Calculated properties

| Crystal | Space group | System | Theory | Remark | Result |
|---|---|---|---|---|---|
| RaSr2PdO5 | Immm | - | PET-MAD-S 1.6 (machine-learned potential) | - | shear modulus (Hill average) 47.90 GPa; Young's modulus (Hill average) 123.3 GPa; Poisson's ratio (Hill average) 0.287; longitudinal speed of sound in a polycrystal 4.806 km/s; transverse speed of sound in a polycrystal 2.626 km/s; elastic Debye temperature 348.8 K |
| TiHfGe₂O₈ | I4̄, #82 | biaxially strained by +0.8% in the (001) plane | WC | - | theoretical smallest direct gap 2.566 eV |
| manganese hexafluorotitanate | P1̄, #2 | - | r2SCAN | - | theoretical band gap 1.79 eV |
| WPbCu₆Te₈ | F4̄3m, #216 | - | PBEsol+U | - | volume 27.0 Å³/atom |
| VHfO₄ | I4̄m2, #119 | - | PBEsol+SOC | - | density of states within about 0.2 eV of the Fermi level 0.556 states/eV per atom; largest spin moment on one atom 1.001 μB; largest orbital moment on one atom, in size 0.043 μB |
| AlPd₃WMo₂Ge₂ | Pm, #6 | - | SevenNet-0 (machine-learned potential) | - | formation energy -0.19 eV/atom |
| Ca₅P₈ | C2/m, #12 | - | HSE06 | - | theoretical band gap 1.91 eV |
| CO2 | Cmce | - | M06-HF | - | theoretical smallest direct gap 15.69 eV; median energy of the optical transitions 20.04 eV |
| Ta₂SrPb₃O₉ | P3̄m1, #164 | at the lattice parameters of Ba₃SrTa₂O₉ | MS1 | - | theoretical smallest direct gap 2.767 eV |
| In2Al2STe3 | P3m1 | +1% biaxial strain in the (0001) plane | PBEsol+D3(BJ) | - | mean electron effective mass 0.16 m_e |
| iridium pernitride | P2₁/c, #14 | uniaxially strained by +1% along [010], zero transverse strain | HSE06 | - | theoretical smallest direct gap 1.794 eV; hole mass (harmonic mean over directions) 0.377 m_e; energy relative to the unstrained cell 2.435 meV/atom; uniaxial stress, positive in tension 8.895 GPa |
| AlNi₂Hf₂As | I4̄2d, #122 | +2% uniaxial deformation along [001] | r2SCAN+rVV10 | doubtful | mean electron effective mass 0.53 m_e |
| CeNF | R3̄m, #166 | - | HSE06 | - | theoretical band gap 2.20 eV |
| Al₄InN₂As₃ | R3m, #160 | - | PBEsol | - | formation energy -0.28 eV/atom |
| beryllium chloride | Ibam, #72 | at the lattice parameters of BeBr₂ | rev-vdW-DF2 | - | mean electron effective mass 0.47 m_e |
| Sn₂Ag₄Ba₂SeS₅Te₂ | P1, #1 | - | PBEsol | - | lattice constant a 7.045 Å; lattice constant b 7.367 Å; lattice constant c 8.287 Å; density 5.569 g/cm³; mean distance to the nearest neighbour 2.572 Å |